{"compound": "O vacancy in the vicinity of the a-SiO2/a-Al2O3 interface", "system": "distance from interface 1 into the amorphous Al2O3: 2.6 Å", "method": "r2SCAN", "remark": "one site in one model; a metastable level in HSE06; the glass itself may hold the carrier; includes a wider rearrangement of the stack; the same calculation in HSE06 missed its lab check", "ε(-1/-2) − E_VBM, a-Al2O3 [eV]": 3.80}